antiperovskite Ca3SnO was studied in r²SCAN, where its Hill-averaged shear modulus G_H equals 51.48 GPa, its Hill Young's modulus E_H equals 120.3 GPa, its elastic constant C11 equals 122.0 GPa, its elastic constant C12 equals 29.78 GPa and its elastic constant C44 equals 55.41 GPa. MgY4Se7 in Cm (+3% uniaxial strain along [010]) was studied in MACE-MPA-0 (machine-learned potential), where its E_strained − E_unstrained equals 6.559 meV/atom and its uniaxial stress (+ tensile, − compressive) equals 2.711 GPa. Rb4CdP2 in R-3m was studied in PBEsol, where its hole effective mass (harmonic mean over directions) equals 1.866 mₑ, its Hill-averaged shear modulus G_H equals 7.36 GPa, its Hill Young's modulus E_H equals 19.09 GPa, its elastic constant C11 equals 27.18 GPa and its elastic constant C12 equals 10.09 GPa. Within PET-MAD-S 1.6 (machine-learned potential), Zn2GaAl2 in I4/mmm is found to have a wavenumber of the lowest-lying optical phonon at the Brillouin zone centre (negative if imaginary) of 32.12 cm^-1. CdHg2Zn2Te5 in Imm2 was studied in PET-OMAD-S (machine-learned potential) (remark: without LO-TO splitting), where its highest phonon wavenumber at q = 0 (without LO–TO splitting) equals 182 cm^-1. Within PBEsol, HfSn2O6 in Cm is found to have a wavenumber of the lowest-lying optical phonon at the Brillouin zone centre (negative if imaginary) of 98.49 cm^-1, an average ε_∞ of 4.361 and a mean long-wavelength refractive index of 2.088. Within WC, Ti6O in P-31m is found to have a DOS within ~0.2 eV of E_F of 0.774 states/eV per atom. RhB in Immm was studied in HSE06, where its DOS within ~0.2 eV of E_F equals 0.309 states/eV per atom and its average Fermi velocity equals 4.479 10⁵ m/s. zircon-type HfSiO4 ([001] axis strained uniaxially by +1.5%) was studied in SCAN+rVV10, where its calculated energy gap equals 6.0 eV. Experimentally, unstrained HfSiO4 (amorphous) has a band gap of 6.0 eV. CdHg2ZnTe3S in Cm was studied in Stillinger-Weber (force field), where its atomic volume equals 30 A^3/atom. Ba2BeN2 in I4/mmm was studied in PBEsol+D3(BJ), where its calculated minimum vertical band gap equals 0.691 eV. Within r²SCAN, InAsO4 in I4_1/a (remark: doubtful) is found to have a hole effective mass (harmonic mean over directions) of 2.806 mₑ. Fe6PbSi in P4/mmm was studied in PBEsol+SOC, where its DOS within ~0.2 eV of E_F equals 0.792 states/eV per atom, its max. atomic spin moment m_s equals 2.626 μ_B and its magnitude of the largest atomic orbital magnetic moment equals 0.075 μ_B. YCuSe2 in R-3m was studied in PBEsol, where its hole effective mass (harmonic mean over directions) equals 0.447 mₑ, its elastic constant C11 equals 58.19 GPa, its elastic constant C12 equals 27.60 GPa, its elastic constant C13 equals 46.44 GPa and its elastic constant C33 equals 160.1 GPa. Within r²SCAN, WCrN in P4/nmm is found to have a wavenumber of the lowest-lying optical phonon at the Brillouin zone centre (negative if imaginary) of 97.40 cm^-1. Mn2FeCoAs8 in C2/m was studied in rVV10, where its calculated energy gap equals 0.0 eV. A15 Fe in Pm-3n (+2.4% biaxial strain in the (001) plane, other dimensions held) was studied in MACE-MPA-0 (machine-learned potential) (remark: without LO-TO splitting), where its highest phonon wavenumber at q = 0 (without LO–TO splitting) equals 270 cm^-1. Within r²SCAN, NbMoSeTe3 in P3m1 ((0001) in-plane biaxial strain of +3%) is found to have a calculated energy gap of 0.0 eV. Within PET-OMat-S (machine-learned potential), YNbO4 in P2/c is found to have a wavenumber of the lowest-lying optical phonon at the Brillouin zone centre (negative if imaginary) of 127.8 cm^-1, a κ_l,avg (300 K) of 5.046 W/m·K and a mean phonon thermal conductivity κ_ph at 300 K, excluding phonon-isotope scattering of 5.048 W/m·K. Within PBEsol, LaZnGa3 in I-4m2 is found to have an a of 4.301 Å, a c-axis lattice parameter of 10.42 Å, a ρ of 7.125 g/cm3 and a nearest-neighbor distance averaged over all atoms of 2.659 Å. Within r2SCAN+D3(BJ)-ATM, Ca8LiPd3 in P422 is found to have a DOS within ~0.4 eV of E_F of 0.644 states/eV per atom. Within r²SCAN, Mg5ZnS2Te4 in Cm is found to have an E_f of -1.1 eV per atom. Cu4Sn in I4/m (-0.8% biaxial strain in the (001) plane) was studied in PET-MAD-S 1.6 (machine-learned potential), where its atomic volume equals 14 A^3/atom. MgCdSi2Sb3As in P1 was studied in r2SCAN+rVV10 (remark: doubtful: it includes the strain energy of another functional's geometry), where its ΔH_mix relative to MgCdSi2As4 (I-4) and MgCdSi2Sb4 (I-4) equals 11.84 meV/atom. Na3Ag3Sb2 in R-3m was studied in r²SCAN, where its atomic volume equals 26 A^3/atom. Within r²SCAN, SrN3I in P21/m (remark: doubtful) is found to have an electron effective mass of 1.06 mₑ. Within PBEsol, Ga7P4As3 in R3m is found to have an elastic constant C13 of 36.51 GPa, an elastic constant C33 of 160.8 GPa, an elastic constant C44 of 43.04 GPa, a ν_VRH of 0.241, an empirical-model Hv of 7.340 GPa and a longitudinal wave speed c_L in a polycrystal of 5.514 km s⁻¹. HfIrSn in F-43m was studied in SCAN, where its E_f equals -0.9 eV per atom. Within r²SCAN, ZnInAsSe in R3m is found to have an E_f of -0.6 eV per atom. Within PBEsol+DMFT, Ru2ZrGe in P4/mmm is found to have a calculated energy gap of 0.0 eV. Within LDA, Hf2ZrS4Te2 in P3m1 is found to have an E_f of -1.5 eV per atom. Within r²SCAN, Li4CuAsBrCl in Imm2 is found to have an atomic volume of 22 A^3/atom.